DFT results

ωB97X-D3(BJ) predicts that gaseous Rh(C2H4)2I has a μ of 5.03 D.
ωB97M-V without VV10//ωB97X-D3(BJ) predicts that gaseous Si(vinyl)F2 (name: difluoro(vinyl)silicon) has a dipole moment μ of 2.28 D.